Computed values

tetragonal CoAlGe (space group P4/nmm) by PET-OMat-S (machine-learned potential) => single-crystal elastic constant C44 54.85 GPa, Poisson's ratio νH in the Hill approximation 0.281, isotropic aggregate VP 5.741 km s⁻¹, transverse elastic wave velocity in the polycrystal 3.166 km s⁻¹, Debye temperature derived from elastic moduli 432.6 K
orthorhombic Hf2Nb2CN3 (space group Pmm2) by PET-OMat-S (machine-learned potential) => lowest optical-branch frequency at the BZ center (negative for an imaginary mode) -97.34 cm^-1
Mg2RuPtCu4 (space group I4/mmm) by SevenNet-l3i5 (machine-learned potential) => E_f -0.1 eV atom⁻¹
monoclinic InSbTeSSe (space group Pm) by rSCAN (remark: doubtful: it includes the strain energy of another functional's geometry) => enthalpy of mixing ΔH_mix from the P21/m end members InSbS2Se and InSbTe2Se 58.01 meV atom⁻¹